Calculated properties

orthorhombic MgFe2CrO6 in Ima2, no. 46 by r²SCAN -> volume 10.7 Å³ per atom
tetragonal CsAlF3 in I4mm, no. 107 by r²SCAN -> volume 19.9 Å³ per atom
Lu2O3 in R-3 by r²SCAN -> magnetic moment 0.00 μB per atom
trigonal Li2NdTe2 in P-3m1, no. 164 by r²SCAN -> formation energy -1.38 eV per atom
tetragonal SrVHO2 in P4/mmm, no. 123, transition: Néel by r2SCAN fit to orders, mean field -> mean-field Néel temperature by the fit to orders 646 K
monoclinic IrSCl3 in C2, no. 5 by r2SCAN+rVV10 -> magnetic moment 0.00 μB per atom
hexagonal ZrMoP in P-62m, no. 189 by GGA-PBE -> volume 16.0 Å³ per atom
trigonal RhRuBr6 in P-31m, no. 162 by r2SCAN+rVV10 -> magnetic moment 0.00 μB per atom
tetragonal Cs2SrV4O12 in P4/mmm, no. 123 by r²SCAN -> formation energy -2.70 eV per atom
rhombohedral TlLaO2 in R-3m, no. 166 by r2SCAN+rVV10 -> formation energy -2.57 eV per atom
orthorhombic Ti3VCo2B4 in Cmmm, no. 65 by r²SCAN -> largest atomic moment 1.58 μB, magnetisation 0.34 T, size of the spin polarisation at Fermi level 58 %, lead of parallel spins over the best other order 6 meV per magnetic atom
LiVF3 in Pmn21 by r2SCAN+U -> magnetic moment 0.00 μB per atom
Ce3B14 in Cmmm by GGA-PBE -> magnetic moment 0.00 μB per atom
hexagonal NpCoP in P-6m2, no. 187 by GGA-PBEsol -> PBEsol gap of the bands other than f, at the valence in the Hubbard-I limit 0.0 eV
trigonal MoNi6Rh2 in P-31m, no. 162 by GGA-PBE -> largest atomic moment 0.13 μB, magnetisation 0.09 T, size of the spin polarisation at Fermi level 13 %, lead of parallel spins over the best other order 0.2 meV per magnetic atom
LaMnO3 in P21/c, transition: Curie by r2SCAN+U linear response, Monte Carlo -> Curie temperature by linear response 537 K; vs experiment: LaMnO3 (phase not stated): Curie temperature 170 K (nonstoichiometric, 20% Mn4+, neutron diffraction)
Tl3AlTe3 in P-1 by r²SCAN -> formation energy -0.46 eV per atom
L21 LaAg2In by r²SCAN -> bulk modulus 72 GPa
monoclinic LuBiTa2O8 in P2, no. 3 by HSE -> calculated band gap 4.40 eV
CsHgScF6 in Pmmm by HSE -> calculated least direct gap 5.00 eV
tetragonal LuBe2Si2 in I4/mmm, no. 139 by r²SCAN -> magnetic moment 0.00 μB per atom
cubic IrGa3 in Pm-3n, no. 223 by GGA-PBE -> magnetic moment 0.00 μB per atom
Gd2Re2Be15 in R-3m by r²SCAN -> calculated band gap 0.00 eV
tetragonal LaCuCl4 in I41/a, no. 88 by r2SCAN+rVV10 -> volume 23.8 Å³ per atom